DFT (PBEsol) gives Rb2ScSbTe4 in P2/m a formation enthalpy of -0.9 eV/atom.

WC gives a (0001)-oriented surface of Mn3Cr2V4 in P-3m1, #164 (d_slab = 14.9 Å) a N(E) within ~0.2 eV of EF of 0.851 states/eV per atom.

r2SCAN+D3(BJ) gives the (110) surface of CdCN2 in I-42d (13.8 Å film) an ionisation energy of 6.1 eV.

vdW-DF2 gives a (010)-oriented surface of Hg3S2Se in Cc, #9 (d_slab = 6.3 Å) an electron affinity of 4.3 eV.

hybrid DFT (HSE06) gives a (010)-oriented surface of La2NSeF in C2/m, #12 (d_slab = 8.1 Å) an ionisation energy of 4.5 eV.

rev-vdW-DF2 gives V2W3CN4 in P3m1 a N(E) within ~0.4 eV of EF of 0.390 states/eV per atom.

DFT (PBEsol) gives a (11-20)-oriented surface of Bi2AcLi2K in P-3m1, #164 (d_slab = 7.3 Å) a surface energy γ of 0.6 J m⁻².

DFT (r2SCAN) predicts that Pd5Ti3 in P4/mmm, #123 has an a-axis lattice constant of 3.279 Å and a lattice parameter c of 11.46 Å. Experiment gives it a = 3.263, c = 11.436 Å (tetragonal tP8).

DFT (r2SCAN) predicts that Va_Tl (q = 0) in InTlK2O4 in P2/m, #10 (32-atom supercell, elemental reference states) has a defect formation enthalpy ΔHf of 6.6 eV.

DFT (r2SCAN) predicts that the (100) surface of YPdAuAg in I-4m2 (6.2 Å film) has a N(E) within ~0.2 eV of EF of 0.719 states/eV per atom.

HISS gives Ga3MgBa in I-4m2, #119 a N(E) within ~0.2 eV of EF of 0.288 states/eV per atom.

DFT (r2SCAN) predicts that NiLaP in P6_3/mmc, #194 has an a-axis lattice constant of 4.012 Å and a lattice parameter c of 16.50 Å.

WC predicts that the (10-10) surface of HfZr2C3 in P-3m1 (14.2 Å film) has a workfunction of 3.4 eV.

hybrid DFT (HSE06) gives Bi4Y3Ca in P2/c, #13 (remark: doubtful: it includes the strain energy of another functional's geometry) a formation enthalpy of -1.0 eV/atom.

BEEF-vdW predicts that a (100)-oriented surface of Zn5Pd6Fe in C2/m, #12 (d_slab = 6.5 Å) has a N(E) within ~0.2 eV of EF of 0.462 states/eV per atom, a spin polarization ratio near the Fermi energy of -32.19 % and a largest single-site spin moment (m_max) of 3.085 μB.

r2SCAN+D3(BJ) gives Va_Ti (q = 0) (site 2 of 2) in Ti2HfSiO8 in Imm2, #44 (48 atoms/cell) (remark: doubtful: the cell's symmetry or starting geometry may have kept it from a lower structure) a largest single-site spin moment (m_max) of 0.568 μB.